crystal & symmetry & method & remark & formation energy per atom [eV atom⁻¹] \\
\hline
PbSiGe₂ & P-4m2 & SCAN & doubtful: it includes the strain energy of another functional's geometry & 0.20 \\
CoNi₄Si₁₀ & I4/mmm & PBE & - & -0.39 \\